Simulation summary

- N4Sc5Zr (space group Cm): DFT-PBEsol calculated density 4.48 g cm⁻³, decomposition energy ΔEd (compound minus competing phases) 18 meV atom⁻¹, electronic density of states at the Fermi level N(EF) 0.45 per eV per atom
- Ca2Ti2O5Cl2 (space group I4/mmm): r2SCAN+rVV10 calculated density 3.24 g cm⁻³, decomposition energy ΔEd (compound minus competing phases) 14 meV atom⁻¹, energy of cohesion 6.09 eV per atom
- Cd24Hg7MgSe32 (space group P-43m): r2SCAN+rVV10 calculated density 6.07 g cm⁻³, decomposition energy ΔEd (compound minus competing phases) 9 meV atom⁻¹, energy of cohesion 2.58 eV per atom
- MgBeTe2 (space group I-42d): r2SCAN+rVV10 calculated density 4.37 g cm⁻³, decomposition energy ΔEd (compound minus competing phases) 38 meV atom⁻¹, energy of cohesion 3.38 eV per atom
- GeO6Si2 (space group C2/c): DFT-r2SCAN calculated density 3.83 g cm⁻³, decomposition energy ΔEd (compound minus competing phases) 75 meV atom⁻¹, energy of cohesion 5.91 eV per atom
- As2Pd2Sr (space group I4/mmm): r2SCAN+rVV10 calculated density 7.63 g cm⁻³, decomposition energy ΔEd (compound minus competing phases) -4 meV atom⁻¹, energy of cohesion 4.24 eV per atom, electronic density of states at the Fermi level N(EF) 0.36 per eV per atom
- Hg2Se4Sn (space group I-4): r2SCAN+rVV10 calculated density 7.05 g cm⁻³, decomposition energy ΔEd (compound minus competing phases) 12 meV atom⁻¹, energy of cohesion 2.57 eV per atom [expt.: density = 7.03 g/cm³ (thiogallate (defect chalcopyrite), directly measured density)]
- NbSeTe (space group R3m): r2SCAN+rVV10 calculated density 6.67 g cm⁻³, decomposition energy ΔEd (compound minus competing phases) 16 meV atom⁻¹, energy of cohesion 4.76 eV per atom, electronic density of states at the Fermi level N(EF) 0.40 per eV per atom